formula & symmetry & method & surface energy [J/m2] \\
\hline
YHgIn(20-21) surface & P-62m, hexagonal & r2SCAN & 0.96 \\
TbBiO2Cl2(1 0 2) surface & P4mm, tetragonal & r2SCAN+rVV10 & 0.84 \\